DFT results

rev-vdW-DF2 predicts that Al(C2H5)(MeCp) adsorbed on Al/Sc-terminated Al3Sc(111) has a work function change upon adsorption at one adsorbate per 1.16 nm² of -0.53 eV and a highest harmonic vibrational frequency of the adsorbate of 3117 cm-1.
rev-vdW-DF2 predicts that Al(Me-amd)Cl adsorbed on Al-terminated θ-CuAl2(001) (Me-amd: N,N'-dimethylacetamidinate) has a work function change upon adsorption at one adsorbate per 1.46 nm² of 0.12 eV and a highest harmonic vibrational frequency of the adsorbate of 3013 cm-1.
r2SCAN+rVV10 gives AlMe2(OiPr) adsorbed on bare Ti(0001) (associative (non-dissociative) adsorption at 0.84 nm⁻²) (remark: the slab's magnetism is unchecked; the slab's magnetism is probably much exaggerated; at best metastable, as a reacted form is lower in r2SCAN+rVV10) a work function shift upon adsorption of -0.70 eV and an absolute Hirshfeld spin moment of the adsorbate of 0.56 μB.
r2SCAN+rVV10 predicts that TMGa adsorbed on the clean Al(111) surface (associative (non-dissociative) adsorption at 0.91 nm⁻²) (remark: at best metastable, as a reacted form is lower in r2SCAN+rVV10) has a work function shift upon adsorption of 0.02 eV.
r2SCAN+rVV10 gives C2H2(ads) on clean Ru(0001) (associative (non-dissociative) adsorption at 0.99 nm⁻²) a work function shift upon adsorption of -0.42 eV.